DFT results

ZrSSe, sheet / LDA (remark: doubtful) / electron affinity: 5.39 eV
Mo1 S4 W1, 2D sheet, -0.75% in-plane biaxial strain / r2SCAN / electron affinity: 4.13 eV
CoCl2, sheet, -1.5% uniaxial strain along a shortest lattice vector / r2SCAN / electron affinity: 5.39 eV
Bi2 Cd1 Te4, 2D sheet, using the MnBi₂Te₄ cell parameters / r2SCAN / electron affinity: 4.32 eV
Ga1 In1 S2, 2D sheet / PBEsol / electron affinity: 4.31 eV
Tl4O3, sheet / LAK / electron affinity: 3.27 eV
Bi2 Ge1 Te4, 2D sheet / revTPSS / electron affinity: 4.18 eV
In2GaSe3, sheet, +0.5% uniaxial strain along a shortest lattice vector / WC / electron affinity: 4.05 eV
SnGeSeTe, sheet, +0.8% uniaxial strain along a shortest lattice vector / LDA (remark: doubtful) / electron affinity: 3.63 eV
Cl6 Ir1 Ru1, 2D sheet, uniaxial strain εxx = +2%, x ∥ shortest lattice vector / r2SCAN / electron affinity: 5.78 eV
BiSbSe3, sheet / PBE (remark: doubtful) / electron affinity: 5.23 eV
AlSe, sheet, +1.5% uniaxial strain along a shortest lattice vector, other dimensions held / PBEsol+D3(BJ) / electron affinity: 3.57 eV
SnGeSSe, sheet, +1% biaxial strain in its plane / PW91 (remark: doubtful) / electron affinity: 3.93 eV
Bi1 Ge1 Sb1 Te4, 2D sheet / r2SCAN+rVV10 (remark: doubtful) / electron affinity: 4.32 eV
Mo1 Se1 Te1, 2D sheet, +2.4% in-plane biaxial strain / r2SCAN (remark: doubtful) / electron affinity: 4.71 eV
Bi1 Cl4 Li1, 2D sheet / PBE / electron affinity: 4.27 eV
lithium hexachloroniobate, 2D sheet / r2SCAN / electron affinity: 5.33 eV
Ge2 In1 S5 Sb1, 2D sheet / PBE (remark: doubtful) / electron affinity: 4.67 eV
Cl4 Hg1 Zn1, 2D sheet, in-plane uniaxial ε = +1.5%, ⊥ shortest lattice translation / HSE06@PBE / electron affinity: 4.63 eV
Mo1 O6 W1, 2D sheet / HSE06 (remark: doubtful) / electron affinity: 7.34 eV
Ga4TeSeS2, sheet, +1% biaxial strain in its plane / PBE0@PBE (remark: doubtful) / electron affinity: 3.70 eV
antimony trisulfide, 2D sheet / HSE06@PBE / electron affinity: 4.99 eV
Cr1 Ge1 Te3, 2D sheet / HSE06 (remark: doubtful: the step to a band edge, which was taken from another method's bands, may not hold here) / electron affinity: 4.36 eV
S3 Se1 W2, 2D sheet / HSE06 (remark: doubtful) / electron affinity: 3.43 eV